Simulation summary

formula, space group, method, remark, formation energy referenced to the Immm phases of MgSc5Cu6 and MgSc5Ni6 [meV atom⁻¹]
MgSc5Cu4Ni2, "Cm, no. 8", r2SCAN+rVV10, doubtful: it includes the strain energy of another functional's geometry, 2.022